First-principles data

When NbTa4Mo (P3m1) is calculated with PET-OMat-S (machine-learned potential), the lowest zone-center optical phonon frequency (negative if imaginary) is 100.2 1/cm.
We ran DFT (LDA) on ordered BeSe0.25Te0.75 (P-4m2) (at p = 4 GPa) and found that its lowest zone-center optical phonon frequency (negative if imaginary) is 77.96 1/cm.